First-principles data

crystal	symmetry	system	method	remark	result
bare (110) face of GaP	-	reaction Be (adatom) + Ga (top layer) → Be (top layer) + Ga (adatom) (incorporation of an adatom), cell area 1.25 nm²	r²SCAN+rVV10	its k-points omit Γ, so the gap may be too wide	highest occupied level of the slab (with Be as an adatom, relative to vacuum) -5.30 eV; lowest unoccupied level of the slab (with Be as an adatom, relative to vacuum) -3.83 eV; highest occupied level of the slab (with Be in the top layer, and the Ga atom that it displaced as an adatom nearby, relative to vacuum) -5.43 eV; lowest unoccupied level of the slab (with Be in the top layer, and the Ga atom that it displaced as an adatom nearby, relative to vacuum) -3.72 eV
hydroxylated monoclinic ZrO2(-111) surface (4.5 bridging OH/nm²)	-	B atom (bonded to 3 F, and to O of the surface) of intact adsorbed BF3, adsorbate coverage of 0.75 per nm²	r²SCAN+rVV10	a bond of the surface opens	smallest bonded B–F distance 1.37 Å; longest B-F bond distance 1.45 Å; adsorbate–surface B–O bond length 1.43 Å; z − z(top heavy atom of the adsorbate-free surface) 0.5 Å
4H-silicon carbide	P6_3mc, #186	beryllium substitutional on silicon, 4H polytype, charge -1, Cs symmetry, atom: the defect's Be, with 4 C as neighbours	r2SCAN meta-GGA	-	on-site IFC along the stiffest principal axis (rest of the lattice fixed) 12.2 eV/Å²; intermediate principal value of the onsite force-constant tensor Φ_ii (all other atoms clamped) 11.7 eV/Å²; lowest eigenvalue of the single-atom Hessian (all other atoms frozen) 5.61 eV/Å²
bare Pt(111)	-	C atom (in C2H5Zn; bonded to 2 H, C and Zn) of the adsorbed product of the step ZnEt2 → ZnEt* + Et*, coverage 0.94 per nm²	r²SCAN+rVV10	the program warned about the relaxation's electronic state; the product may have lower forms	bond distance R(C–H) 1.09 Å; bonded C–C distance 1.52 Å; bond distance R(C–Zn) 1.95 Å; z − z(top heavy atom of the adsorbate-free surface) 3.9 Å
zinc-blende GaAs	F-43m	interstitial Zn, in the lowest form on its migration path	r2SCAN meta-GGA	a rival form or path lies close; this method missed its lab check	minimum principal component of the elastic dipole tensor for q = 0 (positive = expansive) 7.5 eV; second-largest principal component of the elastic dipole tensor for charge state 0 (positive if the defect expands the lattice) 7.5 eV; elastic dipole tensor, max. principal value (q = 0, > 0 for expansion) 9.0 eV
bare TiN(111), ending in Ti	-	recoil ejection of Ti from the surface, PKA: outermost Ti with 3 Ti–N bonds to the surface, direction: outward normal, cell: 0.93 nm², temperature: 0 K	r²SCAN molecular dynamics	not checked against measurements; r2SCAN probably overstates the slab's magnetism; the free atom's calculated spin isn't the real one's; from the kinematics of one elastic head-on hit from behind, so not a sputtering threshold	minimum incident He ion energy to reach the recoil threshold 24.6 eV; minimum incident Ne ion energy to reach the recoil threshold 8.41 eV; minimum incident Ar ion energy to reach the recoil threshold 7.07 eV; minimum incident Kr ion energy to reach the recoil threshold 7.58 eV; minimum incident Xe ion energy to reach the recoil threshold 8.96 eV; threshold incident electron energy E_th for knock-on ejection 135 keV
PH surface species on a Ni2Al3(10-11) slab with aluminum termination	-	-	rev-vdW-DF2	-	net atoms-in-molecules (AIM) charge of the adsorbate -1.44 e; change in work function due to adsorption of one adsorbate per 1.21 nm² 0.03 eV; wavenumber of the stiffest harmonic adsorbate mode 2125 cm-1
an O vacancy near the interface of amorphous ZrO2 on amorphous Al2O3	-	0.6 Å into the amorphous ZrO2 from interface 1, total charge +2, reaction: H in the O vacancy + H on a nearby anion → the vacancy + H2	HISS + transition-state theory with a kT/h prefactor	one path at one site in one model; the vacancy has moved by the end; the products have a lower arrangement; not checked against measurements	log10 k_−1 (k_−1 in s⁻¹, reverse step, ZPE-corrected) at 125 °C -1.5; log10 k_−1 (k_−1 in s⁻¹, reverse step, ZPE-corrected) at 400 °C 4.6
ceria (CeO2)	Fm-3m	C on O's site	DD-RSH-CAM	this charge state isn't settled	d_NN(C–O) at q = +6 1.27 Å; off-center displacement of C (charge state +6) 1.34 Å; d_NN(C–O) at q = +4 1.28 Å; off-center displacement of C (charge state +4) 0.86 Å; d_NN(C–O) at q = +1 1.27 Å; off-center displacement of C (charge state +1) 0.55 Å
OH adsorbed on AlN(10-10), with one OH on each top Al and one H on each top N	-	coverage 1.08 per nm², reacted: OH2 (with H from the surface, unbound)	ωB97M-V//r²SCAN+rVV10	not checked against measurements; the surface is metastable, as it has a lower form; other products may be lower	adsorption energy with surface reaction, referenced to the gas-phase molecule (exothermic negative) -0.85 eV
H_i in a-In-Ga-Zn-O (In:Ga:Zn = 2:3:1)	-	Fermi level at the conduction band edge, relative to ½H2	HSE06 hybrid DFT	a learned potential made the glass; the activation energy is too high, to judge by measurements	inter-sample standard deviation of the lowest formation energy plus the long-range migration barrier, charge state +1 0.11 eV
uncoated RuO2(110) substrate	-	ordered monolayer of the alcohol C12H26O (R-OH → RO* + H*, R = dodecyl, H* on a surface anion), 3.4 molecules/nm², 2 per cell	r²SCAN+rVV10 on rev-vdW-DF2 geometries	not checked against measurements; r2SCAN+rVV10's magnetism here may be an artefact	substrate work function before coating 5.61 eV
the reaction AlH(CH3)2* → AlH(CH3)* + CH3* on Al/Sc-terminated Al3Sc(111) precovered with 10.3 Sc per nm²	-	1.16 nm² cell	rev-vdW-DF2	this method puts whole depositions too far uphill; the program warned about an electronic state; it may split as it lands; an adsorbed state may be short-lived	reaction energy at infinite separation of the adsorbed species -0.22 eV
MgZnO2	Pmc21	interstitial Ag, an ordered alloy	HSE06 hybrid DFT	a lower state may be missing; this method missed its lab check	highest stable charge state 2 e; lowest stable net charge 0.00 e
amorphous Ga-Zn oxide (Ga:Zn = 2:1)	-	Ga atom (neighbours O at 1.81, 1.83 and 1.96 Å; H at 1.68 Å; nearest metal Ga at 2.85 Å; 1.68 Å from the defect) at an O vacancy holding two H (charge +2; as one H on metal and a hydroxyl; the missing O was bonded to 2 Ga and 1 Zn; nearest metals Ga at 1.8 Å, Ga at 1.9 Å, Zn at 3.2 Å, Ga at 3.4 Å and Ga at 3.5 Å)	r2SCAN meta-GGA	such values missed their lab check; a learned potential made the glass	nuclear quadrupole coupling constant C_Q of ⁷¹Ga -24.8 MHz; EFG tensor asymmetry 0.77
ordered Hf0.5Zr0.5O2	Pc, #7	defect pair of an oxygen vacancy and a magnesium substitutional on hafnium, polar orthorhombic phase, Hf and Zr in alternate (001) planes, charge -1, spin 1/2, on the O site with 2 Hf and 1 Zr at a mean 2.11 Å, about C1 symmetry, nucleus: Mg with 5 O at 2.09 to 2.19 Å, part of the defect, 3.97 Å from the atom with the most spin	HSE06 hybrid DFT	the isotropic part lacks core polarization	²⁵Mg isotropic hyperfine coupling constant -10.9 MHz; ²⁵Mg axial hyperfine parameter b (A∥ = a + 2b) -0.78 MHz
bixbyite yttrium oxide	-	antimony substitutional on yttrium, Y site, CN = 6 (O), d_avg = 2.28 Å, M = 0 μB (q = +2), 1 μB (q = +1)	HSE06 hybrid DFT	one charge is never the lowest (negative U); the host also self-traps holes; such barriers missed their lab check, and real ones can be far lower	classical hole-capture energy barrier from the crossing of the configuration-coordinate curves, initial charge +1 0.65 eV; non-radiative hole-capture barrier by Marcus theory, starting from charge state +1 0.81 eV
perovskite BaTiO3 with 2 Ba replaced by Y and 2 Ti by Al in a supercell of 8 formula units	-	one special quasirandom structure, stress-free	r²SCAN+rVV10	not checked against measurements	energy of formation from the perovskites, 0.75 BaTiO3 + 0.25 YAlO3 336.6 meV per formula unit
amorphous InZnO_x (In/Zn = 1/5)	-	In atom (bonded to 5 O; to 6 O without the defect; 2.56 Å from the defect) at an O vacancy holding one H (charge -1; as H on metal; the missing O was bonded to 2 In and 1 Zn; nearest metals In at 1.7 Å, Zn at 1.8 Å, In at 2.6 Å, Zn at 2.8 Å and In at 3.0 Å)	r2SCAN meta-GGA	not checked against measurements; a learned potential made the glass; it may ionize in a larger cell; metals trap two of the electrons, and in HSE06 such forms are almost never as stable as charge +1; without the cell's charged background, about 0.2 eV higher per unit of positive charge; with the core hole its sign may differ	In 1s binding energy shift without final-state effects, relative to the In average in the defect-free film -0.20 eV; initial-state In 1s core-level shift (CLS) from the same atom's binding energy in the pristine structure 0.20 eV
α-Al2O3	R-3c	La on Al's site next to Zn on Al's site, charge 0, spin 1/2, about C1 symmetry, nucleus: O with 2 Al at 1.87 to 1.91 Å, 1 Zn at 2.06 Å, 1 O at 2.14 Å and 1 La at 2.19 Å, 2.14 Å from the atom with the most spin	HSE06 hybrid DFT	-	spin-up minus spin-down p occupation in the atom's PAW sphere 0.304 electrons
Ga vacancy near the interface of SiO2 on the polar faces of Al0.25Ga0.75N	-	0.8 Å into the Al0.25Ga0.75N from interface 1, the metal face, (0001), of Al0.25Ga0.75N against SiO2, at a site bonded to 3 N + 1 O	HSE06 hybrid DFT	one site in one model; this method missed its lab check	Fermi-contact term A_iso for N-14, atom of highest spin density, q = 0 33.7 MHz
2×1-reconstructed (100) face of silicon with each row consisting of identically oriented OH–Si–Si–H dimers	-	band of the bend of OH bonded to Si (mixed with the Si-O stretch of OH bonded to Si; motion of the slab's own bonds; one mode per cell) at the reacting site after the step O-H* + HfCl4 → O-HfCl3* + HCl, 1.2 nm² surface cell	DFT (PBEsol)	the product may have lower forms	harmonic frequency 862 cm-1
zinc oxide	-	defect pair of a sodium substitutional on zinc and a copper substitutional on zinc, charge q = 0, electron spin 1, symmetry ≈ Cs	DD-PBE0 on HSE06 geometries	-	summed spin population Σρ(Cu) 0.99 electrons; summed spin population Σρ(Na) 0.00 electrons; summed spin population Σρ(O) 0.97 electrons; summed spin population Σρ(Zn) 0.04 electrons
amorphous GaZnO_x (Ga/Zn = 1/1)	-	O atom (bonded to 2 Ga and 1 Zn; 3.44 Å from the defect) at interstitial H (charge +1; as a hydroxyl; nearest metals Zn at 2.4 Å, Zn at 2.4 Å, Zn at 2.4 Å, Zn at 2.7 Å and Ga at 2.7 Å)	r2SCAN meta-GGA	such values missed their lab check; a learned potential made the glass	C_Q(¹⁷O) 5.67 MHz; EFG tensor asymmetry 0.42